Computed values

crystal  space group  method  absorption cross section per unit volume of a small sphere in water from 400 to 700 nm [μm²/μm³]  absorption cross section per unit volume of a small sphere in water from 700 to 1350 nm [μm²/μm³]
AgCo5S8  F-43m  r²SCAN  15  6.0
ThTc2Si2  I4/mmm  r²SCAN  14  7.7
Ta2Ru5As  Pbam  r²SCAN  5.9  3.0
TiRh  P4/mmm  r²SCAN  11  5.1
ScCoNi  Imma  r²SCAN  15  3.8
Ag3Au3In  P63/m  r²SCAN  29  1.5
Y2Pd4AlGe3  P-4m2  r²SCAN  25  6.9
YAu2Ga2  I4/mmm  r²SCAN  17  6.5
Mg5Rh2AgBi2  P4/mbm  r²SCAN  16  3.6
BaPt2Zn3  Cmcm  r²SCAN  22  5.3
Au2SnP2  Cmcm  r²SCAN  19  7.2
Ba2AgAl3Ge4  P-4m2  r²SCAN  12  6.0
SrMgTiPt2  I-4m2  r²SCAN  17  6.7
ScTiRu2  Fm-3m  r²SCAN  8.6  6.2
ScRh2Sb  Fm-3m  r²SCAN  10  6.9
Sc2Ni9Sn  P4/mmm  r²SCAN  14  3.3
TiVGeC  P-3m1  r²SCAN  13  5.6
HfTa3Ni2  Fmm2  r²SCAN  14  3.8
ScAu4Zn2Al  R-3m  r²SCAN  17  3.1
ZrWAl  Imma  r²SCAN  15  4.1
FeB-type titanium monosilicide  Pnma  r²SCAN  15  5.2
Mg2In8Ga  P4/mmm  r²SCAN  4.3  1.2
HfCoSi  P4/nmm  r²SCAN  19  3.5
ThCr2Si2-type NdCo2P2  -  r²SCAN  17  6.3
Sc2Ir3Ga  P-3m1  r²SCAN  17  3.6
La2MgN  R3m  r2SCAN+rVV10  37  5.5
Ti4Ga5Sn  P4/m  r²SCAN  13  5.2
Co2Ni2Pt  C2/m  r²SCAN  13  3.6
TbAsS  Pnma  r²SCAN  14  3.4
Nb2CuGa3  P63/mmc  r²SCAN  12  4.4
La2AuZn5  Cmcm  r²SCAN  20  4.3
Ca3Pd2Pt  Cmmm  r²SCAN  35  3.7